Computed values

tetragonal BaCuSn [P4/nmm] was studied in DFT (PBEsol), where its incompressibility equals 35 GPa. BiSbIn2O6 [R3] was studied in r2SCAN meta-GGA, where its incompressibility equals 50 GPa. Within DFT (PBEsol), SrGe2Te3 [P-3m1] is found to have an incompressibility of 47 GPa. Within PET-OMat-S (machine-learned potential), rhombohedral KIrSe2 [R3m] is found to have an incompressibility of 54 GPa. Within DFT (PBEsol), cubic Ra2ZrSnO6 [Fm-3m] is found to have an incompressibility of 155 GPa. Within PET-MAD-S 1.6 (machine-learned potential), tetragonal ordered Cs0.5Rb0.5CaP [P4mm] is found to have an incompressibility of 24 GPa. Within DFT (PBEsol), AgPtNiZn [I-4m2] is found to have an incompressibility of 181 GPa. cubic TiAl3N4 [Pm-3m] was studied in r2SCAN meta-GGA, where its incompressibility equals 276 GPa. Within DFT (PBEsol), CdHg3Zn2S6 [P3m1] is found to have an incompressibility of 64 GPa. Within DFT (PBEsol), orthorhombic CoNi5 [Cmmm] is found to have an incompressibility of 232 GPa. tetragonal Au2CuAgIn8 [I4/mmm] was studied in HSE06 hybrid DFT, where its incompressibility equals 62 GPa. Within MACE-MPA-0 (machine-learned potential), monoclinic FeRu3 [C2/m] (remark: not the ground state) is found to have an incompressibility of 245 GPa. In3GaS3Se3 [R3] was studied in DFT-LDA, where its incompressibility equals 78 GPa. Within HSE06 hybrid DFT, tetragonal Pb3HgS4 [P4/mmm] is found to have an incompressibility of 55 GPa. Within DFT (PBEsol), tetragonal ordered Cs0.5Rb0.5AgS [P4mm] is found to have an incompressibility of 25 GPa. Within rev-vdW-DF2, rhombohedral Sb2S2Te [R-3m] is found to have an incompressibility of 36 GPa.